{"formula": "α-quartz GeO2", "sg": "P3121", "case": "Al on Ge's site next to interstitial H, charge +1, spin 1/2, about C1 symmetry, nucleus: H with 1 O at 0.99 Å, part of the defect, 3.78 Å from the atom with the most spin", "xc": "r2SCAN on HSE06 geometries", "remark": "HSE06, which gave the structure, may spread the hole too far", "isotropic ¹H hyperfine coupling a [MHz]": -0.33, "axial ¹H hyperfine coupling b (A∥ = a + 2b) [MHz]": 1.05, "net spin on the atom (in its Voronoi cell) [electrons]": 0.000}
{"formula": "hydrogen-terminated germanium (111) with one Ge-H bond per top-layer atom", "case": "etch step (*Ge)GeH(OH)2 → *GeH + Ge(OH)2(g) (Ge(OH)2 leaving), 1.25 nm² cell", "xc": "HSE06-D3(BJ)//r2SCAN+rVV10 with a ωB97M-V cluster correction", "remark": "r2SCAN+rVV10 missed its lab check on desorption", "reaction energy (to the separated products) [eV]": 0.80, "desorption energy of the gaseous product [eV]": 0.24}
{"formula": "wurtzite aluminium nitride", "case": "germanium–vacancy defect pair (Ge_Al–V_N), net spin 1 μB at charge +1 and 0 μB at charge 0", "xc": "HSE06 + one-dimensional multiphonon theory", "remark": "other routes probably dominate; such values missed their lab check badly, and real capture can be far faster", "direct multiphonon capture cross-section at 300 K (electron capture at charge +1) [cm²]": 3.3e-19, "direct multiphonon capture cross-section at 150 K (electron capture at charge +1) [cm²]": 1.9e-19, "direct multiphonon capture cross-section at 450 K (electron capture at charge +1) [cm²]": 9.6e-19, "direct multiphonon capture coefficient at 300 K (electron capture at charge +1) [cm³/s]": 7.1e-12, "activation energy of the capture cross-section near 300 K (electron capture at charge +1) [eV]": 0.05}
{"formula": "a-SiO2 surface at a coverage of 4.1 F nm⁻²", "case": "etch step (*O)SiF3 + HF(g) + H2O(g) → *OH + H2O(g) + SiF4(g) (HF breaking the last Si-O back bond, with H2O as the proton's relay; once the site has reacted with 1 HF), at the Si that starts bonded to F at 1.56, F at 1.57, F at 1.57 and O at 1.61 Å, whose 1.61 Å bond breaks, 1.45 nm² cell", "xc": "HSE06-D3(BJ)//r2SCAN+rVV10 with a ωB97M-V cluster correction", "remark": "r2SCAN+rVV10 missed its lab check on barriers; one patch of a glass that a learned potential made; one site of one small amorphous model; the saddle may be that of another motion; the surface is metastable, as it has a lower form", "activation barrier (from the adsorbed state) [eV]": 0.54, "transition-state energy (relative to the separated reactants) [eV]": -0.33, "reverse barrier (from the adsorbed products) [eV]": 0.81, "overall barrier (largest rise from any state to a later one, desorption included) [eV]": 0.95}
{"formula": "H2 adsorbed on (110)-oriented, Al/Co-terminated CoAl after prior adsorption of 7.7 CH3 per nm²", "case": "0.91 nm² cell", "xc": "r2SCAN+rVV10//rev-vdW-DF2", "remark": "the same calculation in rev-vdW-DF2 missed its lab check on clean surfaces; it may split as it lands; an adsorbed state may be short-lived; the slab's lower magnetic state isn't used", "change in adsorption energy from the clean surface (positive if weaker) [eV]": -0.02}
{"formula": "reaction Ti(C6H6)2* → Ti(cyclo[CCHCHCHCHCH])(C6H6)* + H* on Si-terminated C54-TiSi2(111) precovered with 5.5 I per nm²", "case": "1.82 nm² cell", "xc": "harmonic transition-state theory on rev-vdW-DF2", "remark": "this method missed its lab check on clean surfaces' barriers; the barrier may be too low, as DFT didn't follow the whole path; any barrier to entering the layer is left out; may be too fast, as any rise to the separated fragments isn't counted", "log10 of the reaction probability per collision from the gas (300 °C, if the layer doesn't block it)": -3.0}
{"formula": "h-boron nitride", "case": "beryllium–beryllium defect pair (Be_B–Be_B), at the measured lattice, charge 0, spin 1, about C1 symmetry, nucleus: Be with 3 N at 1.55 to 1.59 Å, part of the defect, 1.59 Å from the atom with the most spin", "xc": "DFT-HSE06", "net p spin on the atom (in its PAW sphere) [electrons]": 0.005}
{"formula": "monoclinic hafnium(IV) oxide", "sg": "P21/c", "case": "magnesium–tungsten defect pair (Mg_Hf–W_Hf), charge +1, spin 1/2, about C1 symmetry", "xc": "PBEsol on HSE06 geometries", "remark": "this charge is never the stable one", "net spin on all the Hf atoms [electrons]": -0.03, "net spin on all the Mg atoms [electrons]": 0.00, "net spin on all the O atoms [electrons]": 1.04, "net spin on all the W atoms [electrons]": 0.00}